First-principles data

At the HSE06-D3(BJ)//r²SCAN+rVV10 level, bis(cyclopentadienyl)dihydridomolybdenum adsorbed on a full inhibitor layer of bis(dimethylamino)dimethylsilane (bound by SiMe2(NMe2)2 + H* → SiC4H12N* + C2H7N; 2.1 per nm²) on amorphous SiO2 with 4.1 OH per nm² (1.45 nm² cell) (remark: not checked against measurements; one patch of a glass that a learned potential made; the slab has a lower form) shows a non-dissociative adsorption energy (negative if bound) of -0.88 eV.